Computed values

AuScAsCl [P3m1] was studied in rev-vdW-DF2, where its formation energy equals -0.72 eV/atom. GaBP$_2$ [P-3m1] was studied in rVV10 (remark: doubtful: it relaxed to a cell whose proportions differ from the given one's by over 8%), where its formation energy equals 0.26 eV/atom.